compound	symmetry	theory	remark	magnetic moment per atom [μB per atom]
MgTi4N2	R3m	r2SCAN	-	0.0
NaMg(CN2)(N3)	#11	r2SCAN	-	0.0
TbPdCu4	#216	PBE	4f moments left out	0.0
Zr2P	Pnma	r2SCAN	-	0.0
NdFeNi3B	#191	r2SCAN	4f moments left out	0.5
GaPO4	#74	PBE	-	0.0
Ni3(OH)2F4	#31	r2SCAN+U	-	0.0
Mg3Hf2Ta2S8	P2/m	PBEsol	-	0.0
Tl2PbSnS4	#121	r2SCAN+rVV10	-	0.0
CoCrO3(PO4)	#4	r2SCAN+U	-	0.0
LiSrAlSb2	#10	PBE	-	0.0
NdAgCl4	#88	r2SCAN	4f moments left out	0.0